With r2SCAN+rVV10, we obtain for monoclinic (P21/c) HfO2 with Al on 3.12% of the cation sites, Y on 3.12% of the cation sites and compensating vacancies on 1.56% of the O sites (stress-free, one quasi-random Hf30AlYO63 cell) an ECN(Al) of 4.9, an average bond length of Al of 1.907 Å, an ECN(Hf) of 6.6, an average bond length of Hf of 2.123 Å, an ECN(Y) of 6.7 and an average bond length of Y of 2.250 Å.
Calculations on a Zn atom (bonded to 4 O; 3.84 Å from the defect) at an O vacancy holding one H (charge +1; as H on metal; the missing O was bonded to 2 In and 1 Zn; nearest metals Zn at 1.8 Å, In at 2.0 Å, In at 2.3 Å, In at 3.2 Å and Zn at 3.5 Å) in non-crystalline In-Zn oxide of metal composition In:Zn = 1:2 with DFT-r2SCAN (remark: such values missed their lab check; a learned potential made the glass) yield a ⁶⁷Zn quadrupole coupling C_Q (eQV_zz/h) of 19.1 MHz and an electric field gradient asymmetry parameter of 0.71.
Calculations on H2* → 2 H* on aluminum/cobalt-terminated CoAl(110) precovered with 7.7 chlorine atoms per square nanometre (A = 0.91 nm²) with r2SCAN+rVV10//rev-vdW-DF2 (remark: the same calculation in rev-vdW-DF2 missed its lab check on clean surfaces' barriers; the program warned about an electronic state; the slab's lower magnetic state isn't used; the clean surface's value is doubtful; it binds differently on the clean surface) yield a ΔΔE_TS (covered − clean, each vs. gas phase) of 1.08 eV.
With DFT-r2SCAN, we obtain for an O atom (bonded to 3 Ga; 2.86 Å from the defect) at interstitial H (charge -1; as H on metal; nearest metals Zn at 1.6 Å, Ga at 1.7 Å, Ga at 3.0 Å, Ga at 3.1 Å and Ga at 3.6 Å) in non-crystalline Ga-Zn oxide of metal composition Ga:Zn = 5:1 (remark: such values missed their lab check; a learned potential made the glass; usually not the lowest form at this charge) a ¹⁷O NMR quadrupolar coupling parameter C_Q of 5.56 MHz and an electric field gradient asymmetry parameter of 0.36.
Calculations on those unreacted Ge-H bonds that were held in place (8 per cell) around the step Si2H6(g) → Si2H5* + H* (at two bonded surface atoms (bare Ge and bare Ge)) on otherwise hydrogen-terminated Ge(110) surface (simulation cell of 1.4 nm²) with finite-field PBEsol (remark: not checked against measurements; the product may have lower forms; each bond is taken as a local mode) yield a total infrared stretching intensity after the reaction step, polarised perpendicular to the surface of 89 km/mol.
With r2SCAN on PBEsol geometries, we obtain for randomly placed Ti atoms on Ni sites in NiSi [Pnma] (6.2 per 100 lattice sites, or 12% of the Ni sites) (remark: a cell changed shape, which a film might not allow) a density of states at the Fermi level of 0.36 states/(eV atom).
Calculations on interstitial lithium (Li_i) diffusion in ditungsten carbide [P-31m, No. 162] with RPBE on r2SCAN geometries (remark: not checked against measurements) yield a migration energy in the (001) plane of 1.71 eV, a migration barrier in all three dimensions of 1.94 eV and a solution energy at the highest saddle point, relative to bulk Li of 4.50 eV.
Calculations on an excess hydrogen atom in a-W36Si14N50 (in one cell, at the highest saddle of the easiest endless path, with nearby atoms W 1.68, N 1.89, N 2.15 Å away) with DFT-r2SCAN (remark: a learned potential made the glass) yield an imaginary mode frequency of H, lowest of three, host atoms frozen of 469 cm⁻¹, a frozen-host H vibrational frequency ν2 (second of three in ascending order) of 1111 cm⁻¹ and a hydrogen vibrational wavenumber in the fixed host (highest of three modes) of 1994 cm⁻¹.
With ωB97M-V//ωB97X-D3(BJ), we obtain for the gas-phase reaction WBr5 + HI → WBr4I + HBr an Eckart tunneling coefficient of the highest-lying transition state at 100 °C of 1.2, an Eckart tunneling coefficient of the highest-lying transition state at 200 °C of 1.2, an Eckart tunneling coefficient of the highest-lying transition state at 300 °C of 1.1 and an Eckart tunneling coefficient of the highest-lying transition state at 400 °C of 1.1.
With DFT-HSE06, we obtain for Zr on Al's site next to interstitial H in wurtzite AlN [P63mc] (charge -1, spin 1/2, about Cs symmetry, nucleus: N with 4 Al at 1.83 to 1.92 Å, 3.63 Å from the atom with the most spin) a nitrogen-14 hyperfine interaction tensor eigenvalue closest to zero of 9.45 MHz, a nitrogen-14 hyperfine interaction tensor eigenvalue with the middle absolute value of 9.61 MHz, a largest-magnitude principal value of the ¹⁴N hyperfine tensor of 12.1 MHz and a core contribution to A_iso(¹⁴N) of -0.51 MHz.
Calculations on (CH3)3CNH2 on iridium(111) with a Me-amd precoverage of 2.5 per nm² (1.61 nm² cell, Me-amd: N,N'-dimethylacetamidinate) with rev-vdW-DF2 (remark: this method missed its lab check on clean surfaces; the clean surface's cell may differ in width) yield a change in adsorption energy relative to the clean surface (positive = weaker binding) of 0.57 eV.
Calculations on Re on Y's site in rhombohedral YOF [R-3m] (with the pure elements as reservoirs) with rev-vdW-DF2 with HSE06 band edges (remark: not checked against measurements) yield a defect formation energy at mid-gap of 9.11 eV and an energetically most favorable charge state, Fermi level halfway between VBM and CBM of 2 e.
Calculations on a self-supporting film (orientation (112), thickness 0.41 nm) of diplatinum silicide [I4/mmm, No. 139] (2-layer slab) with DFT-r2SCAN (remark: not checked against measurements) yield a per-atom excess energy E_exc vs. bulk (0 K) of 0.771 eV atom⁻¹ and a (E − E_bulk)/A at 0 K (A the nominal surface area) of 1.63 J/m^2.
With DFT-HSE06, we obtain for a Ge dangling bond (backed by two O and one Ge) with P in place of the Ge near the interface of GeO2 on Ge(001) (model 2) (in the amorphous GeO2, 1.2 Å away from interface 1) (remark: one site in one model) a net magnetic moment (spin only) in charge state 0 of 0.00 Bohr magnetons, a shortest bond distance from the P atom, to a neighbouring O, charge state 0 of 1.595 Å and an IAO charge on the phosphorus atom (q = 0) of 0.95 e.
Calculations on an O atom (bonded to 3 In and 1 Zn; 2.81 Å from the defect) at an O vacancy holding two H (charge +2; as one H on metal and a hydroxyl; the missing O was bonded to 3 In and 1 Ga; nearest metals Ga at 1.8 Å, In at 2.2 Å, In at 2.5 Å, In at 2.8 Å and In at 3.6 Å) in amorphous multicomponent oxide with In, Ga and Zn cations in a mole ratio of 10:1:1 with HSE06 on r2SCAN geometries (remark: such values missed their lab check; a learned potential made the glass; includes a lasting rearrangement of the glass; the sign means little, as η is near 1) yield a ¹⁷O NMR quadrupolar coupling parameter C_Q of -1.25 MHz.
With r2SCAN+rVV10, we obtain for the reaction O-H* + Sb(OEt)3 → O-Sb(OEt)2* + EtOH (first ligand exchange) on hydroxylated α-Al2O3(0001) with 15.3 bridging OH/nm² (surface supercell of 1.37 nm²) a ZPE correction to the activation barrier, relative to the adsorbed state of -0.09 eV, a zero-point energy correction to the transition-state energy relative to the separated reactants of -0.09 eV, a zero-point vibrational contribution to ΔE_ads in the pre-reaction state of 0.00 eV and a ZPE(separated products) − ZPE(separated reactants) of -0.02 eV.
With PBE0-D3(BJ)/SMD//B3LYP-D4, we obtain for the cleavage of the Hf–O bond by H3PO4 in water for the Hf(OH)3-OHf(OH)3 cluster model of HfO2 (2 extra explicit H2O, [etchant] = 1 M, incoming ligand coordinates to the metal first) (remark: this method missed its lab check; the change with temperature is unreliable; the metal has fewer neighbors than in many solids, so may react far more easily than its film; the metal may hold too few waters; ωB97M-V's barriers on metals are below measured ones; forms with a further bridge, which can be much lower, were left out) a log10 of the per-bond transition state theory rate in s⁻¹ at 80 °C in 1 M etchant of 6.3 and a log10 of the per-bond transition state theory rate in s⁻¹ at 160 °C in 1 M etchant of 7.6.
With LAK on r2SCAN+rVV10 geometries, we obtain for 2H-phase MoS2 (P63/mmc) with 12.5% substitution of Ti for Mo (dopant density 2.3×10²¹ cm⁻³) (bulk layered host at its undoped r2SCAN+rVV10 lattice constants, regularly spaced neutral dopants, without spin-orbit effects) (remark: the same calculation in HSE06 missed its lab check) a computed doped-minus-undoped band gap difference using the host-like band edges of -0.304 eV.
With HISS, we obtain for a •N≡Ga3 dangling bond with an added F, near the interface of SiO2 on polar-face Al0.25Ga0.75N (depth 1.1 Å in the Al0.25Ga0.75N, N-polar (000-1) face against SiO2, interface 2) (remark: one site in one model; a lower structure may be missing; the passivant doesn't stay bonded at the defect; the defect moves or rebonds away from this site; the same calculation in HSE06 missed its lab check) an ε(0/-1) − E_VBM, Al0.25Ga0.75N of 2.78 eV and an ε(-1/-2) − E_VBM, Al0.25Ga0.75N of 3.00 eV.
Calculations on the gas-phase dissociation SbH2(OtBu)⁺ → SbH2 + OtBu⁺ (rearranged) with ωB97M-V//ωB97X-D3(BJ) (remark: not checked against measurements; the ion is at best metastable) yield an E_diss at 0 K of -0.11 eV.
With DD-r2SCAN, we obtain for a lanthanum–titanium defect pair (LaHf–TiHf) in ordered Hf0.5Zr0.5O2 [Pc, No. 7] (atomically ordered alloy, global-minimum geometry for each charge state q) (remark: the pair may not be bound; the supercell may bias an open shell's anisotropy; not checked against measurements) a change in formation energy per unit tensile biaxial strain in the (001) plane for charge state -3 with the Fermi level at the valence band maximum of -271 meV/% and a slope of defect formation energy vs. tensile strain, uniaxial stress along [100], charge -3, Fermi level at the valence band edge of -16 meV/%.
With LAK on r2SCAN geometries, we obtain for an O atom (bonded to 2 In and 1 Ga; 2.73 Å from the defect) at interstitial H (charge -1; as a hydroxyl; nearest metals Ga at 2.4 Å, In at 2.7 Å, In at 2.8 Å, Ga at 3.0 Å and Ga at 3.1 Å) in non-crystalline In-Ga oxide of metal composition In:Ga = 1:1 (remark: such values missed their lab check; a learned potential made the glass; it may ionize in a larger cell; metals trap two of the electrons, and in HSE06 such forms are almost never as stable as charge +1) a ¹⁷O NMR quadrupolar coupling parameter C_Q of 5.12 MHz.
With DFT-r2SCAN, we obtain for Hf0.5Zr0.5O2 in the antipolar orthorhombic phase, space group Pbca (No. 61) (in-plane cell vectors of the polar phase's (101) plane scaled by +2% biaxial strain, own orientation of lowest energy, one special quasi-random Hf16Zr16O64 cell) (remark: not checked against measurements) a ΔE relative to the polar Pca2_1 film of -2.8 meV per formula unit.
Calculations on the silyl-transfer reaction GaF3 + SiHCl3 → Ga(SiCl3)F2 + HF in the gas phase with ωB97X-D3(BJ) yield a ΔSr(T = 298 K, P = 1 bar) of -7.7 J/(mol K) and a reaction zero-point energy change ΔE_ZPE of -1.8 kJ mol⁻¹.
With DFT-HSE06, we obtain for Al on Zr's site next to a vacancy of O in monoclinic ZrO2 [P21/c] (charge +2, spin 1/2, on the O site with 3 Zr at a mean 2.09 Å, about C1 symmetry, nucleus: Zr with 7 O at 2.04 to 2.28 Å, 4.73 Å from the atom with the most spin) (remark: the isotropic part is numerically unsure by about 3 MHz; the isotropic part lacks core polarization) an A(⁹¹Zr) principal value (smallest in magnitude) of -2.23 MHz, an A(⁹¹Zr) principal value (middle in magnitude) of -2.26 MHz and a largest-magnitude principal value of the ⁹¹Zr hyperfine tensor of -5.60 MHz.
With DD-RSH-CAM, we obtain for vanadium (V, which isn't a vacancy) on Al's site in AlSb [F-43m] (remark: this method missed its lab check) a highest stable defect charge state of 0.00 e and a q_min (lowest stable charge state) of -1 e.
Calculations on an O atom (bonded to 1 Si at 1.60 Å and 2 Hf at 2.09 to 2.23 Å; 0.1 Å into the amorphous HfO2 from the SiO2/HfO2 interface nearest the channel's lower face) in a stack of HfO2/SiO2 on Si0.5Ge0.5(001) strained to Si with DFT-HSE06 (remark: one small model of the interface; the alloy is an ordered stand-in) yield a ground-state IAO charge of O of -0.86 e.
With DFT-r2SCAN, we obtain for an extra V atom in amorphous Zr41Si11N48 (relaxed from the largest voids, mean over sites) (remark: this method missed its lab check; a learned potential made the glass; single hops understate the barrier to diffusion) a minimum migration energy for one hop of 1.16 eV and a dissolution energy at the saddle point of the lowest-barrier hop, relative to bulk V of 1.34 eV.
Calculations on Re at the Rh/TiN coincidence phase boundary with (111) planes facing each other and Ti-terminated TiN (site of lowest segregation energy, one solute atom per 1.00 nm², near-coincidence match of 16:13 surface cells, in-plane rotation 13.9°, misfit accommodated by straining TiN -0.4% and -0.4%) with DFT-r2SCAN (remark: an idealized interface, with no sites tried inside the TiN) yield a minimum Re-Rh distance from the solute of 2.63 Å, a Bader charge on the Re solute atom of 0.62 e and a rhenium solute atomic volume from Voronoi analysis of 13.6 Å³.
Calculations on O3 on Pt(111) with one fcc-hollow O per four surface Pt atoms in a (2×2) arrangement (molecular adsorption, coverage 0.94 nm⁻²) with vdW-DF2 (remark: at best metastable, as a reacted form is lower in r2SCAN+rVV10; a bond of the surface opens) yield a min. d(O–Pt), adsorbate O to surface Pt of 2.08 Å.
With r2SCAN-D4/SMD//B3LYP-D4 with no outer waters, we obtain for the aqueous equilibrium [Ga(C3H4N2)2(H2O)4]³⁺ + C3H4N2 ⇌ [Ga(C3H4N2)3(H2O)3]³⁺ + H2O (ligand, in any protonation state: imidazole) (remark: the same calculation in ωB97M-V/SMD missed its lab check; the method's mean absolute error on like measurements is 10.1 log units) a log10 of the stability constant at 25 °C of 5.9.
With harmonic transition-state theory on rev-vdW-DF2, we obtain for hydrogen loss from adsorbed SiH3N(CH3)2 (SiH3N(CH3)2* → SiH2N(CH3)2* + H*) on the Si-terminated C54-TiSi2(111) slab carrying 4.4 preadsorbed CH3CH(CH3)O/nm² (A = 1.36 nm²) (remark: this method missed its lab check on clean surfaces' barriers; the surface itself rearranges; the layer rearranges into a lower form than its reference; an adsorbed state may be short-lived; it may split as it lands; the layer has a lower arrangement that the search missed; counts from the reactant's rearranged layer; the top may be too high, as its layer is in a higher form than the reactant's; the search may have missed a lower arrangement of the layer; may be too fast, as any rise to the separated fragments isn't counted) a log10 kf(200 °C) in s⁻¹ of -6.7, a log10 kf(300 °C) in s⁻¹ of -3.7 and a log10 kf(400 °C) in s⁻¹ of -1.6.